{"formula": "yttrium nickel oxide Y2Ni2O7", "sg": "Fd-3m", "case": "temperature: 300, carriers: electrons, doping: 19", "xc": "r²SCAN+U", "polar phonon's effective energy [meV]": 43, "longitudinal modulus, as AMSET was given it [GPa]": 362}